At the CAM-B3LYP level, Na₂TlInF₆ (sodium thallium indium fluoride) in R3, No. 146 (shear strain of +1.5% between the [0001] and [112̄0] directions) shows a computed minimum direct energy gap of 8.442 eV.
At the SG4 level, Zn₂Cd₂Se₃Te in Pm, No. 6 shows a min. optical phonon freq. at Γ (imag. as negative) of 21.09 1/cm.
At the PBEsol+D3 level, LiAgO₂ (lithium silver oxide) in C2/m, No. 12 shows a computed minimum direct energy gap of 0.728 eV.
At the HSE06 hybrid DFT level, CsIF₆ in R3̄, No. 148 (+1% equibiaxial strain in (101̄0)) shows a computed E_g of 5.30 eV.
According to HSE06 hybrid DFT, CuAl2PS2 in I-4m2 has a computed minimum direct energy gap of 2.297 eV and an orientationally averaged effective hole mass (harmonic average) of 0.586 m_0.
According to PET-MAD-S 1.6 (machine-learned potential), BaSn₂S₃ (barium tin sulfide) in P3̄m1, No. 164 has a formation energy from the elements of -1.06 eV per atom.
At the PET-OMat-S (machine-learned potential) level, YMn2Pb2 in I4/mmm (remark: not the ground state) shows a formation energy from the elements of 0.12 eV per atom.
At the r2SCAN meta-GGA level, intermetallic WPd₃ in I4/mmm, No. 139 (at a pressure of 10 GPa) shows a ΔV/V_0 of -3.593 %.
According to HSE06 hybrid DFT, LiCa₂AgBr₆ (lithium calcium silver bromide) in R3, No. 146 (uniaxial [11̄00] strain of +4.5%, laterally clamped) (remark: without LO-TO splitting) has an ω_max(Γ) of 208 1/cm.
According to DFT-LDA, Li₂BaO₂ (lithium barium oxide) in P3̄m1, No. 164 has an orientationally averaged effective hole mass (harmonic average) of 1.659 m_0.
According to r2SCAN meta-GGA, InScO2 in R-3m has a V/N of 15.3 Å³/atom.
At the rVV10 level, TaHfS₃Se in P3m1, No. 156 shows a formation energy from the elements of -1.30 eV per atom.